Q: What does r2SCAN shifted to the HSE06 gap give for Ag₂Ga₂GeO₆ (C2/m)?
A: The refractive index n (λ → ∞) is 1.98, the optical permittivity ε_opt is 3.90, the refractive index n (λ = 589 nm) is 2.02, the zero-frequency electronic birefringence Δn(0) is 0.026, the birefringence Δn at 589 nm is 0.027 and the direct absorption edge (α = 1 μm⁻¹) is 4.26 eV.

Q: What does r2SCAN+rVV10 give for Cs₃InAs₂ (Ibam)?
A: The energy offset between the first and second valence bands is 0.04 eV.

Q: What does r2SCAN+rVV10 shifted to the HSE06 gap give for Ba₂AuP (R3̄m)?
A: The ordinary refractive index at 589 nm is 3.90 and the c-axis refractive index at 589 nm is 4.03.

Task: estimate the r2SCAN+rVV10 result for IrTe₈I₅ (P1̄).
Answer: computed band gap 1.04 eV

Q: What does r2SCAN+rVV10 give for ordered Ba₀.₈Sr₀.₂Te (R3̄m)?
A: The average electron effective mass is 0.39 m_0.

Q: What does r²SCAN give for BiAl(BO3)2 (C2)?
A: The cell volume per atom is 13.5 Å^3/atom.

Task: estimate the r2SCAN+rVV10 result for CsLi₂ICl₂ (P2₁/m).
Answer: average partial charge on cesium by Bader partitioning 0.87 e, average partial charge on lithium by Bader partitioning 0.89 e, average partial charge on iodine by Bader partitioning -0.86 e and average partial charge on chlorine by Bader partitioning -0.89 e

Q: What does r2SCAN+rVV10 give for Pb2(C2O4)Br2 (C2/m)?
A: The density-of-states mass of conduction electrons is 5.8 m_0, the CB effective density of states at 300 K is 3.5e+20 cm^-3, the E_CB2 − E_CB1 is 1.01 eV, the hole mass is 1.1 m_0, the density-of-states mass md* for holes is 3.2 m_0 and the effective density of states for holes at T = 300 K is 1.4e+20 cm^-3.